one Mg atom on free-standing pristine monolayer GaS by rev-vdW-DF2 on r2SCAN+rVV10 geometries (remark: the same calculation in r2SCAN+rVV10 missed its lab check; the highest hop lies on one face, not in the crossing) → saddle-point energy for passing through, measured from the free-atom limit 1.28 eV
single sulfur atom on a pristine suspended single-layer 1H-WSe$_2$ membrane by HSE06-D3(BJ) on r2SCAN+rVV10 geometries (remark: r2SCAN+rVV10 missed the one such barrier measured; bonds of the sheet break open; the guest pulls one of the sheet's atoms from its place; partly strain, at r2SCAN+rVV10's lattice constant) → E(TS) − E(sheet) − E(free atom) for passage through the sheet 2.50 eV
one Se atom on free-standing graphene with a single C vacancy whose 3 rim atoms are replaced by N by HSE06-D3(BJ) on r2SCAN+rVV10 geometries (remark: r2SCAN+rVV10 missed the one such barrier measured; bonds of the sheet break open; partly strain, at r2SCAN+rVV10's lattice constant) → E(TS) − E(sheet) − E(free atom) for passage through the sheet 2.15 eV
one Si atom on free-standing graphene with a single C vacancy whose 3 rim atoms are replaced by N by HSE06-D3(BJ) on r2SCAN+rVV10 geometries (remark: r2SCAN+rVV10 missed the one such barrier measured; partly strain, at r2SCAN+rVV10's lattice constant) → E(TS) − E(sheet) − E(free atom) for passage through the sheet -3.60 eV, energy relative to an adatom on the pristine sheet, at the transition state for passing through -3.06 eV